Relaxed structures from a DFT study of Ga on Si's site near the interface of SiO2 on the polar faces of Al0.25Ga0.75N

They can include metastable forms and reference structures, such as a clean host or a free molecule. Learned potentials proposed many of the starting structures, and made any amorphous part.

A periodic cell (Al20Ga60H6N75O73Si32, charge +1, net moment 2 μB), relaxed in r2SCAN:
266
Lattice="11.4786 0 0 -0.4415 11.4701 0 0.8757 -0.6175 24.9292" pbc="T T T"
N 8.516 7.151 0.458
N 9.43 4.111 0.68
N 0.188 6.388 0.73
N 5.439 7.893 0.727
N 4.641 11.029 0.657
N 1.071 3.335 0.836
N 6.266 4.865 0.761
N 3.317 5.658 0.777
N 10.818 9.527 0.824
N 1.922 0.349 0.857
N 10.424 1.083 0.902
N 7.261 1.869 0.867
N 7.797 10.281 0.854
N 4.18 2.637 0.995
N 2.378 8.733 1.051
Ga 8.066 5.373 1.242
Ga 10.333 7.676 1.223
Ga 11.179 4.64 1.339
Ga 7.256 8.468 1.319
Ga 6.822 0.058 1.37
Ga 3.764 0.797 1.377
Al 0.641 1.593 1.44
Ga 9.059 2.341 1.388
Al 5.047 6.131 1.417
Ga 1.918 6.899 1.402
Ga 4.192 9.281 1.365
Al 1.083 10.037 1.358
Al 9.52 10.805 1.403
Ga 5.954 3.135 1.509
Ga 2.822 3.9 1.454
N 8.068 5.417 3.242
N 10.305 7.69 3.217
N 6.808 0.06 3.323
N 3.752 0.817 3.337
N 0.661 1.609 3.313
N 9.011 2.365 3.34
N 11.199 4.648 3.291
N 5.035 6.185 3.313
N 7.192 8.447 3.272
N 4.167 9.201 3.338
N 1.112 9.968 3.278
N 9.475 10.758 3.292
N 5.946 3.173 3.426
N 2.839 3.955 3.386
N 1.99 6.949 3.365
Ga 1.971 0.306 3.92
Ga 10.358 1.084 3.921
Ga 9.42 4.17 3.919
Al 6.357 4.942 3.931
Ga 0.169 6.437 3.91
Ga 8.549 7.188 3.898
Al 5.472 7.947 3.916
Al 2.408 8.729 3.919
Ga 10.796 9.469 3.886
Ga 7.697 10.243 3.919
Ga 7.251 1.844 3.973
Ga 4.159 2.621 3.966
Ga 1.056 3.396 3.955
Al 3.298 5.699 3.956
Ga 4.617 11.004 3.97
N 6.357 4.946 5.828
N 5.452 7.994 5.818
N 2.43 8.714 5.849
N 10.795 9.484 5.836
N 1.962 0.319 5.859
N 10.348 1.082 5.865
N 7.225 1.813 5.914
N 4.145 2.624 5.907
N 1.018 3.416 5.89
N 9.469 4.185 5.875
N 3.267 5.725 5.85
N 0.203 6.422 5.882
N 8.554 7.218 5.859
N 7.655 10.284 5.886
N 4.631 10.989 5.926
Al 1.953 6.955 6.435
Al 6.8 0.065 6.496
Ga 3.725 0.818 6.497
Ga 0.637 1.598 6.487
Ga 9.014 2.369 6.456
Ga 5.93 3.161 6.492
Ga 2.805 3.928 6.465
Al 11.206 4.667 6.462
Ga 8.11 5.435 6.516
Ga 5.045 6.217 6.521
Ga 10.327 7.718 6.476
Ga 7.212 8.482 6.508
Al 4.173 9.229 6.467
Ga 1.077 10.006 6.471
Ga 9.46 10.758 6.462
N 1.954 6.941 8.343
N 6.792 0.089 8.394
N 0.67 1.559 8.434
N 9.008 2.364 8.382
N 5.89 3.208 8.45
N 2.83 3.9 8.4
N 11.206 4.647 8.351
N 10.302 7.752 8.432
N 4.208 9.212 8.382
N 1.085 10.074 8.443
N 9.471 10.75 8.407
N 3.691 0.865 8.451
N 8.057 5.423 8.476
N 5.087 6.23 8.514
N 7.164 8.463 8.477
Al 4.137 2.658 8.933
Ga 0.146 6.443 8.938
Ga 2.409 8.746 8.917
Ga 10.336 1.086 8.989
Ga 7.236 1.893 9.017
Ga 1.058 3.371 9.039
Ga 9.437 4.147 9.01
Ga 3.303 5.663 9.032
Ga 7.689 10.263 9.004
Ga 4.585 11.025 9.021
Al 1.974 0.349 9.059
Al 6.337 4.934 9.13
Ga 8.537 7.218 9.102
Ga 10.806 9.516 9.092
Al 5.452 7.992 9.158
N 4.095 2.719 10.767
N 10.324 1.111 10.903
N 9.449 4.101 10.928
N 0.189 6.47 10.879
N 2.392 8.679 10.851
N 7.722 10.277 10.923
N 1.999 0.376 11.012
N 7.28 1.908 10.971
N 1.014 3.302 10.99
N 3.233 5.711 11.021
N 4.548 11.017 11.014
N 6.317 4.924 11.096
N 8.544 7.216 11.056
N 10.853 9.556 11.137
Al 1.915 6.948 11.163
N 5.375 8.076 11.162
Ga 6.81 0.104 11.489
Ga 3.812 0.992 11.481
Ga 5.834 3.073 11.55
Ga 11.222 4.659 11.484
Ga 9.454 10.825 11.543
Al 0.577 1.538 11.578
Al 9.038 2.367 11.551
Ga 8.151 5.383 11.623
Al 3.969 9.331 11.646
Ga 1.216 10.035 11.608
Ga 2.775 3.885 11.65
Ga 10.35 7.712 11.738
Ga 7.247 8.534 11.688
Ga 4.986 6.216 11.813
O 5.096 2.006 12.999
O 2.628 9.756 13.087
O 11.743 1.026 13.221
H 2.806 3.799 13.17
O 6.949 -0.121 13.254
O 9.345 2.227 13.259
O 11.322 5.131 13.254
O 8.601 5.2 13.383
O 7.691 8.908 13.446
O 4.962 6.117 13.651
O 9.11 11.107 13.744
Si 10.314 1.154 13.967
Si 7.555 10.413 14.009
Si 10 5.146 14.121
H 10.017 7.467 14.489
Si 5.197 2.332 14.593
O 6.338 3.506 14.748
O 3.221 7.746 14.682
Si 2.956 9.332 14.669
O 4.355 10.11 14.829
Si 4.096 6.403 14.981
O 3.71 2.723 15.099
O 9.953 6.67 15.062
O 2.97 5.25 15.236
O 10.156 4.183 15.372
O 5.699 1.086 15.457
O 10.585 1.569 15.506
O 6.926 10.457 15.505
O 1.133 3.293 15.69
Si 5.393 10.979 15.722
Si 2.689 3.759 15.805
O 7.68 5.647 15.836
O 1.791 9.633 15.756
Si 11.061 3.029 16.064
Si 7.062 4.114 16.065
Si 8.771 6.744 16.317
O 4.977 6.606 16.371
O 8.551 8.338 16.476
O 10.77 9.778 16.511
O 8.124 3.086 16.723
Si 0.806 9.422 17.053
O 5.889 4.299 17.159
O 4.895 10.722 17.209
Si 9.372 9.507 17.311
O 3.019 3.745 17.364
O 10.607 3.121 17.62
O 0.729 7.872 17.604
O 8.483 10.825 17.601
Si 5.492 5.775 17.7
O 9.389 6.217 17.695
Si 9.037 3.019 18.082
O 1.267 10.46 18.223
O 6.851 6.319 18.471
Si 5.296 -0.225 18.722
Si 3.006 4.605 18.715
O 1.672 5.533 18.741
O 4.299 5.6 18.764
O 9.82 9.01 18.784
O 4.431 1.14 18.891
O 8.868 1.646 18.88
Si 8.359 5.821 18.916
Si 8.381 0.117 18.955
Si 1.206 7.072 18.97
O 6.804 0.114 19.136
O 8.526 4.218 19.059
O 2.521 7.911 19.344
O 4.279 9.966 19.495
Si 1.607 -0.466 19.779
O 3.126 3.455 19.835
O 2.134 1.042 20.002
Si 3.524 1.894 20.024
O 11.524 6.962 20.131
O 8.861 6.562 20.239
Si 9.868 9.892 20.166
O 8.546 10.804 20.238
O 11.095 10.93 20.204
Si 3.227 9.036 20.267
O 2.01 10.018 20.745
Si 10.166 7.161 21.007
O 9.981 8.746 21.276
O 4.398 1.915 21.38
O 3.917 8.261 21.461
O 5.719 -0.252 22.139
O 10.05 6.467 22.5
Si 5.226 1.21 22.565
Ga 3.024 8.048 22.968
O 5.404 4.371 23.243
O 1.445 7.26 23.163
O 6.005 8.63 23.21
O 1.608 0.346 23.341
O 6.428 2.013 23.31
O 11.481 4.269 23.27
O 10.326 1.866 23.374
O 8.806 4.054 23.385
O 2.757 4.648 23.393
O 7.344 6.243 23.409
O 8.635 8.308 23.55
Si 8.927 6.731 23.648
O 10.284 10.285 23.614
Ga 5.931 10.374 23.58
O 7.694 10.875 23.607
O 4.094 0.851 23.733
Ga 7.03 3.74 23.73
Ga 1.186 5.558 23.674
O 4.512 6.71 23.674
Ga 11.365 0.486 23.846
Si 10.244 3.412 23.789
O 2.928 9.689 23.779
Si 4.176 5.076 23.921
Si 6.109 7.238 23.893
Si 2.925 -0.248 24.006
Si 8.813 9.827 24.007
H 2.01 2.755 24.742
H 11.68 8.957 24.726
H 8.089 1.214 24.771
H 5.108 2.028 24.907

A periodic cell (Al20Ga60H6N75O73Si32, charge +2, net moment 1 μB), relaxed in r2SCAN:
266
Lattice="11.4786 0 0 -0.4415 11.4701 0 0.8757 -0.6175 24.9292" pbc="T T T"
N 8.524 7.144 0.464
N 9.439 4.106 0.686
N 0.196 6.384 0.735
N 5.447 7.891 0.726
N 4.649 11.026 0.657
N 1.08 3.331 0.838
N 6.274 4.861 0.764
N 3.325 5.655 0.778
N 10.827 9.521 0.829
N 1.931 0.344 0.859
N 10.433 1.079 0.907
N 7.27 1.866 0.869
N 7.805 10.277 0.864
N 4.19 2.633 0.996
N 2.388 8.729 1.058
Ga 8.073 5.368 1.238
Ga 10.341 7.67 1.221
Ga 11.189 4.635 1.337
Ga 7.264 8.464 1.315
Ga 6.829 0.055 1.366
Ga 3.773 0.794 1.371
Al 0.651 1.589 1.437
Ga 9.069 2.335 1.385
Ga 2.833 3.896 1.449
Al 5.056 6.128 1.412
Ga 1.927 6.894 1.4
Ga 4.203 9.278 1.36
Al 1.092 10.033 1.354
Al 9.53 10.801 1.401
Ga 5.963 3.131 1.506
N 8.08 5.413 3.246
N 10.317 7.686 3.225
N 6.819 0.057 3.325
N 3.762 0.813 3.338
N 0.672 1.605 3.315
N 9.022 2.359 3.343
N 11.212 4.644 3.297
N 5.046 6.181 3.313
N 7.205 8.443 3.275
N 4.179 9.198 3.339
N 1.123 9.965 3.282
N 9.488 10.754 3.298
N 5.957 3.167 3.428
N 2.851 3.95 3.386
N 2.001 6.944 3.372
Ga 1.982 0.304 3.914
Ga 10.371 1.082 3.916
Ga 1.07 3.39 3.948
Ga 9.431 4.163 3.911
Al 6.366 4.937 3.923
Al 3.311 5.693 3.949
Ga 0.182 6.433 3.904
Ga 8.561 7.183 3.892
Al 5.482 7.943 3.908
Al 2.421 8.726 3.91
Ga 10.808 9.466 3.881
Ga 7.708 10.24 3.909
Ga 7.262 1.839 3.969
Ga 4.17 2.616 3.959
Ga 4.628 11.001 3.964
N 6.367 4.939 5.826
N 3.283 5.717 5.849
N 5.465 7.99 5.815
N 2.446 8.714 5.848
N 10.809 9.48 5.846
N 1.974 0.317 5.862
N 10.364 1.081 5.869
N 7.238 1.808 5.916
N 4.157 2.619 5.908
N 1.034 3.409 5.889
N 9.482 4.176 5.875
N 0.218 6.419 5.896
N 8.568 7.212 5.867
N 7.669 10.28 5.886
N 4.644 10.986 5.928
Al 11.22 4.653 6.446
Al 1.978 6.955 6.418
Ga 9.471 10.759 6.447
Al 6.813 0.061 6.49
Ga 3.739 0.814 6.491
Ga 0.653 1.596 6.487
Ga 9.025 2.362 6.451
Ga 5.941 3.152 6.483
Ga 2.818 3.922 6.46
Ga 8.12 5.422 6.497
Ga 5.061 6.213 6.509
Ga 10.34 7.714 6.463
Ga 7.221 8.481 6.49
Al 4.189 9.227 6.459
Ga 1.099 10.006 6.456
N 11.221 4.633 8.342
N 1.99 6.944 8.336
N 6.81 0.079 8.397
N 0.687 1.56 8.446
N 9.02 2.358 8.387
N 5.901 3.197 8.449
N 2.84 3.895 8.404
N 4.228 9.209 8.38
N 1.108 10.076 8.448
N 9.487 10.752 8.406
N 3.704 0.86 8.452
N 8.065 5.408 8.469
N 5.107 6.229 8.51
N 10.319 7.746 8.46
N 7.176 8.461 8.472
Al 4.148 2.649 8.931
Ga 0.197 6.419 8.862
Ga 2.436 8.751 8.913
Ga 10.353 1.088 8.989
Ga 7.245 1.884 9.012
Ga 1.072 3.369 9.049
Ga 9.451 4.14 8.998
Ga 3.332 5.653 9.021
Ga 8.518 7.197 9.044
Ga 10.832 9.541 9.035
Ga 7.706 10.258 8.999
Ga 4.597 11.023 9.015
Al 1.994 0.353 9.067
Al 6.34 4.92 9.118
Al 5.467 7.989 9.154
N 4.1 2.713 10.768
N 0.245 6.465 10.822
N 10.344 1.098 10.907
N 9.461 4.101 10.922
N 2.427 8.685 10.855
N 7.757 10.259 10.921
N 2.008 0.375 11.029
N 7.29 1.891 10.978
N 1.013 3.323 11.021
N 3.261 5.705 11.016
N 8.564 7.19 11.045
N 4.559 11.014 11.005
N 6.316 4.913 11.083
Al 1.967 6.954 11.136
N 5.416 8.074 11.177
N 10.878 9.528 11.198
Ga 10.368 7.691 11.293
Ga 6.822 0.084 11.477
Ga 3.832 0.989 11.499
Al 9.049 2.361 11.534
Ga 11.215 4.675 11.503
Al 0.588 1.543 11.594
Ga 5.839 3.059 11.55
Ga 8.135 5.341 11.61
Ga 1.266 10.036 11.635
Ga 9.468 10.827 11.569
Ga 2.797 3.886 11.655
Ga 7.278 8.535 11.702
Al 4.007 9.334 11.666
Ga 5.006 6.213 11.825
O 5.097 1.98 12.999
O 2.658 9.752 13.107
O 11.738 1.051 13.238
O 9.338 2.259 13.242
H 2.83 3.812 13.176
O 11.127 5.473 13.169
O 6.459 11.139 13.214
O 8.464 5.181 13.39
O 7.897 8.853 13.454
O 9.54 -0.323 13.73
O 4.983 6.161 13.659
Si 10.304 1.198 13.971
Si 7.598 10.358 14.012
Si 9.868 5.274 14.117
H 9.341 7.551 14.432
Si 5.178 2.297 14.602
O 3.184 7.72 14.703
Si 2.936 9.31 14.707
O 6.291 3.492 14.777
O 4.344 10.055 14.919
Si 4.099 6.398 14.992
O 9.695 6.821 14.991
O 3.687 2.664 15.115
O 3.006 5.212 15.204
O 10.189 4.306 15.327
O 5.726 1.037 15.414
O 10.545 1.654 15.498
O 6.953 10.409 15.491
O 1.12 3.329 15.655
O 1.728 9.619 15.744
Si 5.423 10.943 15.744
Si 2.689 3.742 15.806
O 7.599 5.643 15.869
Si 11.045 3.114 16.042
Si 7.013 4.099 16.097
O 4.964 6.593 16.389
Si 8.651 6.763 16.379
O 10.693 9.76 16.524
O 8.428 8.349 16.578
O 8.121 3.103 16.721
Si 0.742 9.415 17.053
O 5.853 4.275 17.203
O 5.01 10.743 17.257
O 2.993 3.75 17.366
Si 9.308 9.515 17.362
O 10.594 3.206 17.595
O 0.685 7.867 17.604
O 8.421 10.835 17.648
Si 5.469 5.764 17.728
O 9.361 6.207 17.695
Si 9.038 3.041 18.085
O 1.212 10.46 18.213
O 6.837 6.312 18.485
Si 2.979 4.605 18.725
O 1.65 5.538 18.744
Si 5.317 -0.195 18.763
O 4.272 5.601 18.784
O 9.792 9.028 18.823
O 4.417 1.152 18.88
O 8.908 1.662 18.875
Si 8.347 5.819 18.942
Si 8.371 0.152 19.009
Si 1.194 7.083 18.969
O 8.509 4.218 19.077
O 6.798 0.194 19.235
O 2.519 7.926 19.305
O 4.278 9.985 19.502
Si 1.59 -0.467 19.775
O 3.101 3.453 19.839
O 2.125 1.037 19.994
Si 3.511 1.893 20.024
O 11.525 6.985 20.143
O 8.863 6.571 20.248
Si 9.855 9.909 20.205
O 11.087 10.94 20.231
Si 3.222 9.038 20.251
O 8.543 10.835 20.285
O 1.998 10.01 20.729
Si 10.167 7.173 21.02
O 9.97 8.753 21.305
O 4.391 1.907 21.376
O 3.903 8.249 21.441
O 5.719 -0.255 22.138
O 10.056 6.466 22.506
Si 5.226 1.208 22.562
Ga 3.026 8.047 22.958
O 5.411 4.369 23.244
O 1.449 7.26 23.176
O 6.006 8.626 23.203
O 1.614 0.341 23.344
O 6.431 2.011 23.306
O 11.489 4.263 23.276
O 10.327 1.86 23.383
O 8.814 4.056 23.394
O 2.763 4.643 23.397
O 7.349 6.236 23.41
O 8.633 8.3 23.568
O 10.292 10.276 23.629
Ga 5.938 10.37 23.573
O 7.701 10.869 23.616
O 4.1 0.849 23.736
Ga 7.036 3.735 23.726
Ga 1.192 5.555 23.673
O 4.516 6.709 23.674
Si 8.931 6.722 23.652
Ga 11.372 0.481 23.845
Si 10.251 3.408 23.792
O 2.935 9.683 23.783
Si 4.182 5.074 23.919
Si 6.115 7.235 23.888
Si 2.932 -0.252 24.005
Si 8.819 9.821 24.015
H 2.018 2.752 24.744
H 11.689 8.95 24.731
H 8.1 1.211 24.773
H 5.12 2.024 24.907

A periodic cell (Al20Ga60H6N75O73Si32, charge -1), relaxed in r2SCAN:
266
Lattice="11.4786 0 0 -0.4415 11.4701 0 0.8757 -0.6175 24.9292" pbc="T T T"
N 8.498 7.141 0.489
N 2.336 8.744 0.632
N 4.612 11.022 0.614
N 9.399 4.117 0.71
N 0.168 6.399 0.73
N 5.427 7.888 0.723
N 6.245 4.863 0.773
N 3.305 5.674 0.763
N 10.749 9.527 0.835
N 1.9 0.435 0.911
N 7.224 1.867 0.884
N 1.034 3.368 0.879
N 7.783 10.289 0.855
N 10.381 1.097 0.951
N 4.143 2.663 0.978
Ga 10.313 7.679 1.222
Al 1.076 10.042 1.171
Ga 3.749 0.816 1.341
Ga 8.036 5.379 1.263
Ga 1.918 6.991 1.327
Ga 7.226 8.477 1.313
Ga 4.085 9.253 1.273
Ga 6.785 0.044 1.351
Ga 9.015 2.35 1.417
Ga 2.789 3.936 1.449
Ga 11.154 4.669 1.354
Al 5.023 6.138 1.408
Al 9.494 10.814 1.434
Al 0.599 1.631 1.481
Ga 5.916 3.138 1.516
N 10.281 7.694 3.22
N 1.101 9.967 3.189
N 6.78 0.06 3.314
N 3.737 0.828 3.318
N 0.625 1.623 3.348
N 11.17 4.66 3.309
N 8.04 5.424 3.259
N 5.012 6.189 3.31
N 1.973 6.968 3.318
N 7.167 8.454 3.271
N 4.126 9.2 3.278
N 9.448 10.766 3.315
N 8.976 2.376 3.366
N 5.915 3.179 3.433
N 2.814 3.966 3.388
Ga 10.802 9.479 3.848
Ga 1.948 0.29 3.869
Ga 10.327 1.093 3.934
Ga 9.394 4.181 3.932
Al 6.327 4.95 3.934
Al 3.266 5.718 3.934
Ga 0.163 6.454 3.888
Ga 8.527 7.199 3.896
Al 5.434 7.961 3.887
Al 2.377 8.742 3.874
Ga 7.669 10.245 3.916
Ga 4.582 10.993 3.936
Ga 7.214 1.842 3.975
Ga 4.127 2.625 3.961
Ga 1.033 3.41 3.961
N 1.943 0.32 5.832
N 6.333 4.951 5.834
N 3.242 5.732 5.839
N 5.424 8.001 5.802
N 2.407 8.72 5.822
N 10.78 9.491 5.814
N 10.322 1.089 5.876
N 7.197 1.815 5.917
N 4.121 2.629 5.906
N 0.998 3.424 5.897
N 9.445 4.192 5.886
N 0.186 6.428 5.871
N 8.53 7.224 5.859
N 7.628 10.287 5.884
N 4.607 10.988 5.908
Al 1.93 6.964 6.422
Ga 9.439 10.756 6.447
Al 6.772 0.065 6.49
Ga 3.702 0.817 6.481
Ga 0.622 1.599 6.472
Ga 8.987 2.375 6.46
Ga 5.905 3.165 6.495
Ga 2.785 3.937 6.465
Al 11.186 4.676 6.462
Ga 8.088 5.443 6.523
Ga 5.019 6.224 6.514
Ga 10.31 7.726 6.46
Ga 7.184 8.485 6.502
Al 4.144 9.233 6.453
Ga 1.06 10.011 6.451
N 1.934 6.943 8.332
N 6.769 0.089 8.391
N 3.676 0.868 8.444
N 0.654 1.56 8.424
N 8.984 2.368 8.384
N 2.814 3.901 8.404
N 11.187 4.65 8.351
N 10.282 7.756 8.414
N 4.184 9.213 8.374
N 1.072 10.077 8.426
N 9.446 10.75 8.392
N 5.872 3.211 8.454
N 8.042 5.427 8.482
N 5.067 6.229 8.514
N 7.14 8.464 8.473
Al 4.121 2.659 8.941
Ga 0.122 6.447 8.942
Ga 2.385 8.743 8.915
Al 1.959 0.35 9.046
Ga 10.316 1.085 8.975
Ga 7.215 1.893 9.025
Ga 1.036 3.373 9.041
Ga 9.422 4.148 9.025
Ga 3.279 5.667 9.034
Ga 7.667 10.264 9.003
Ga 4.566 11.024 9.024
Al 6.327 4.935 9.141
Ga 8.523 7.225 9.108
Ga 10.786 9.52 9.076
Al 5.429 7.992 9.155
N 4.088 2.715 10.779
N 10.306 1.106 10.884
N 9.439 4.09 10.94
N 0.157 6.476 10.869
N 2.367 8.671 10.853
N 7.701 10.277 10.924
N 1.99 0.374 10.999
N 7.262 1.904 10.976
N 0.997 3.295 10.991
N 3.208 5.708 11.025
N 4.537 11.01 11.021
N 6.32 4.922 11.106
N 8.543 7.231 11.052
N 10.835 9.565 11.081
Al 1.88 6.939 11.18
N 5.348 8.068 11.152
Ga 6.8 0.102 11.516
Ga 3.799 0.985 11.485
Ga 11.204 4.661 11.525
Ga 9.441 10.818 11.533
Al 0.555 1.526 11.565
Al 9.026 2.355 11.562
Ga 5.826 3.072 11.575
Ga 1.185 10.035 11.583
Ga 2.753 3.878 11.659
Ga 8.167 5.396 11.665
Ga 10.338 7.727 11.745
Ga 7.225 8.527 11.688
Al 3.946 9.323 11.653
Ga 4.976 6.205 11.805
O 5.091 1.999 13.03
O 2.645 9.751 13.094
O 11.722 0.949 13.187
H 2.803 3.775 13.178
O 6.962 -0.07 13.286
O 9.314 2.122 13.256
O 11.402 5.14 13.263
H 10.546 7.847 13.258
O 8.707 5.263 13.381
O 7.542 8.904 13.456
O 4.973 6.051 13.635
O 9.1 11.028 13.755
Si 10.305 1.075 13.968
Si 7.515 10.4 14.038
Si 10.097 5.244 14.19
Si 5.223 2.315 14.63
O 3.275 7.729 14.63
Si 2.992 9.311 14.671
O 6.394 3.462 14.75
O 4.38 10.101 14.848
Si 4.13 6.381 14.97
O 3.75 2.746 15.143
O 10.165 4.005 15.219
O 10.11 6.559 15.175
O 2.985 5.254 15.255
O 5.66 1.061 15.531
O 10.637 1.463 15.501
O 6.912 10.467 15.55
O 1.165 3.242 15.686
Si 2.697 3.764 15.829
O 1.877 9.593 15.804
Si 5.373 10.954 15.804
O 7.755 5.618 15.879
Si 11.076 2.96 16.013
Si 7.126 4.106 16.057
O 5.033 6.609 16.336
Si 8.953 6.69 16.28
O 8.635 8.287 16.499
O 10.895 9.702 16.599
O 8.137 3.036 16.731
O 5.92 4.294 17.129
Si 0.935 9.421 17.137
Si 9.462 9.426 17.327
O 4.844 10.634 17.279
O 2.988 3.783 17.397
O 10.627 3.08 17.576
O 8.595 10.774 17.599
Si 5.573 5.784 17.664
O 9.46 6.199 17.737
O 1.006 7.94 17.833
Si 9.068 2.988 18.072
O 1.387 10.553 18.224
O 6.907 6.301 18.477
Si 3.104 4.632 18.749
O 4.374 5.647 18.727
Si 5.333 -0.372 18.826
O 9.875 8.946 18.82
Si 8.449 0.062 18.933
O 8.889 1.607 18.868
O 1.796 5.567 18.913
Si 8.418 5.805 18.917
O 4.468 0.992 19.035
O 6.869 -0.002 19.094
O 8.572 4.19 19.056
Si 1.338 7.094 19.215
O 4.385 9.818 19.663
Si 1.652 -0.355 19.758
O 3.341 3.472 19.838
O 2.085 1.194 19.946
O 2.567 7.875 19.886
Si 3.563 1.886 20.065
O 11.532 6.902 20.204
Si 9.928 9.857 20.175
O 8.608 10.777 20.238
O 11.146 10.913 20.17
O 8.877 6.532 20.272
Si 3.264 9.141 20.635
O 2.107 10.276 20.793
Si 10.177 7.132 21.051
O 10.028 8.729 21.306
O 4.351 1.88 21.471
O 3.807 8.691 22.047
O 5.811 -0.255 22.078
O 10.062 6.419 22.53
Si 5.245 1.15 22.588
O 1.384 7.188 23.092
O 5.367 4.205 23.249
O 6.166 8.606 23.216
O 11.478 4.197 23.301
O 6.44 1.935 23.367
O 10.172 1.857 23.424
O 8.781 4.07 23.403
O 2.757 4.618 23.41
O 7.385 6.226 23.419
O 1.564 0.871 23.523
Ga 2.835 8.174 23.492
Ga 5.976 10.345 23.531
O 4.641 6.598 23.578
O 8.747 8.301 23.571
O 10.317 10.335 23.618
O 7.731 10.872 23.595
O 4.135 0.661 23.731
Ga 7.019 3.698 23.749
Ga 1.175 5.52 23.663
Si 8.951 6.713 23.675
Si 10.202 3.408 23.821
O 2.036 9.835 23.823
Ga 11.305 0.558 23.895
Si 4.196 5.039 23.895
Si 6.136 7.202 23.879
Si 8.851 9.831 24.007
Si 2.734 -0.083 24.058
H 11.584 8.981 24.739
H 8.066 1.225 24.787
H 1.944 2.739 24.782
H 5.099 2.077 24.892
